DFT results

the reaction Ru(dmbd)(CO)3(g) + H2(g) → Ru(s) + 3 C2H4(g) + 3 CO(g) (dmbd: 2,3-dimethylbutadiene) was studied in r2SCAN+rVV10//rev-vdW-DF2 (remark: this method missed its lab check, putting depositions too far uphill), where its electronic reaction energy equals 4.41 eV, its reaction free energy with each gas at 1 bar (200 °C) equals 1.21 eV, its reaction free energy with each gas at 1 bar (300 °C) equals 0.58 eV and its reaction free energy with each gas at 1 bar (400 °C) equals -0.03 eV.
Within optB88-vdW//rev-vdW-DF2, the reaction Rh(acac)3(g) + 69/2 H2O2(g) → Rh(s) + 15 CO2(g) + 45 H2O(g) (acac: acetylacetonate) (remark: this method missed its lab check, putting depositions too far uphill) is found to have an electronic reaction energy of -105.19 eV, a reaction free energy with each gas at 1 bar (200 °C) of -122.12 eV, a reaction free energy with each gas at 1 bar (300 °C) of -125.45 eV and a reaction free energy with each gas at 1 bar (400 °C) of -128.69 eV.
Within optB88-vdW//rev-vdW-DF2, the reaction Ni(dmap)2(g) + 2 SiH3CH3(g) → NiSi2(s) + 2 CH3CHCHN(CH3)CH3(g) + 2 CO(g) + 7 H2(g) (dmap: 1-dimethylamino-2-propoxide) (remark: this method missed its lab check, putting depositions too far uphill) is found to have an electronic reaction energy of 4.03 eV, a reaction free energy with each gas at 1 bar (200 °C) of -2.40 eV, a reaction free energy with each gas at 1 bar (300 °C) of -3.51 eV and a reaction free energy with each gas at 1 bar (400 °C) of -4.64 eV.
Within r2SCAN+rVV10//rev-vdW-DF2, the gas-to-solid reaction forming one Mo(s) from MoCl4(g) and 2/3 (CH3)2NNH2(g), with 4/3 HCN(g) and 4 HCl(g) as by-products (remark: this method missed its lab check, putting depositions too far uphill) is found to have an electronic reaction energy of 3.11 eV, a reaction free energy with each gas at 1 bar (200 °C) of 0.28 eV, a reaction free energy with each gas at 1 bar (300 °C) of -0.21 eV and a reaction free energy with each gas at 1 bar (400 °C) of -0.71 eV.